Computed values

MEAM (force field) predicts that hcp Ir (ε_biax = -3% in the (0001) plane) (remark: without LO-TO splitting) has a highest-frequency Γ mode without LO–TO splitting of 278 1/cm. PBEsol predicts that RuO2 in P42/mnm (at 9 GPa) has a calculated band gap of 0.0 eV. As measured, RuO2 (rutile, P42/mnm) at ambient pressure has a band gap of 0 eV (metallic, no gap). PBEsol predicts that RhIrO4 in Cmmm (pressurized to 12 GPa) has a maximum first-shell Ir–neighbour separation r_max of 1.952 Å and a volume strain εV of -3.918 %. PBE gives MnFe4Co3 in Pm (-1.5% axial strain along [001] at fixed cross-section) a N(E) within ~0.2 eV of EF of 0.897 states/eV per atom, a spin polarisation of the electronic states near the Fermi level of 4.13 % and a max. atomic spin moment ms of 2.556 Bohr magnetons. PBE predicts that HfZrC2 in R-3m (using the HfTiC2 cell parameters) has a N(E) within ~0.2 eV of EF of 0.138 states/eV per atom. PBE gives HfO2 in P42/nmc an average high-frequency dielectric constant of 4.982, a directionally averaged long-wavelength refractive index of 2.232 and a refractive index difference ne − no of -0.088. Measurements on HfO2 (phase not stated) find an electronic permittivity of 4 (refractive index squared) and a refractive index of 1.95 (infrared). PBE gives CaCO3 in Pnma (ε_biax = +1% in the (010) plane) a maximum first-shell C–neighbour separation r_max of 1.303 Å and an out-of-plane strain ε⊥ for the (010) orientation of -0.711 %. PBEsol gives CaIrO3 in I4/mcm (remark: doubtful: it includes the strain energy of another functional's geometry) a formation enthalpy of -1.7 eV/atom. PBE+D3(BJ) gives H3AlO3 in P212121 a calculated minimum direct band gap of 5.912 eV. GW (G₀W₀@PBE) gives GeSiO4 in Cmmm (+2.4% uniaxial strain along [100], other dimensions held) a calculated minimum direct band gap of 4.754 eV. PBEsol gives HfTiSi4 in P2/c a cell volume per atom of 15 Å3/atom. PBEsol predicts that InGa2AlP4 in Amm2 has a lowest ω_opt(Γ) (< 0 if imaginary) of 60.32 1/cm, an average high-frequency dielectric constant of 10.24 and a directionally averaged long-wavelength refractive index of 3.200. revTPSS predicts that HfZr2TiSe8 in R3m (pressurized to 6 GPa) has a N(E) within ~0.4 eV of EF of 0.394 states/eV per atom. PBE gives CuPt2FeO4 in C2/m (+3% biaxial strain in (010), no Poisson relaxation) an average nearest-neighbor distance ⟨dNN⟩ of 1.984 Å, a shortest Fe–neighbor distance in the first coordination shell of 1.933 Å and a maximum first-shell Fe–neighbour separation r_max of 1.996 Å. PBEsol gives Ga4P2AsSb in I-4 a reciprocal of the direction-averaged inverse hole effective mass of 0.145 m0. PW91 predicts that B7P3Sb4 in R3m has a reciprocal of the direction-averaged inverse hole effective mass of 0.267 m0.